vapor-phase conversion of RuO(CH3)2F2 and Al(CH3)3 into RuO(CH3)3F and Al(CH3)2F by exchange of ligands by ωB97X-D3(BJ) => r(Ru–F) of the reacting bond in the first reactant 1.88 Å, Mayer bond order in reactant 1 of the Ru–F bond involved in the reaction 0.74, Hirshfeld atomic charge on ruthenium in reactant 1 0.78 e, internuclear distance of the reacting Al–C bond in the second reactant 1.96 Å, Mayer bond order of the reacting Al-C bond in the second reactant 1.05, aluminum partial charge in reactant 2 (Hirshfeld scheme) 0.59 e